DFT results

* monoclinic GeSi₂Sn (Pm, No. 6), biaxially strained by +4.5% in the (010) plane: PBE lowest Γ-point phonon frequency excluding acoustic modes (imaginary reported as negative) 51.80 cm-1
* B2 YZn (Pm-3m, No. 221), biaxially strained by +2% in the (111) plane: PBEsol lowest Γ-point phonon frequency excluding acoustic modes (imaginary reported as negative) 132.6 cm-1